{"formula": "MnCo2S4", "sg": "P-1", "xc": "DFT-r2SCAN", "remark": "not the ground state; doubtful: it relaxed to a cell whose proportions differ from the given one's by over 8%", "V/N [Å³ per atom]": 15.7}